DFT results

We ran r²SCAN+rVV10 on a surface Al atom (bonded to 3 O, and to O of the adsorbate; 0.3 Å above the adsorbate-free surface's top heavy atom) beside intact adsorbed MeOH on Al2O3(0001) (α phase, clean surface) (coverage = 0.73/nm2) and found that its shortest Al–O bond length is 1.71 Å, its max. Al-O bond distance is 1.72 Å and its interatomic distance of the Al-O bond (substrate to adsorbate) is 1.90 Å.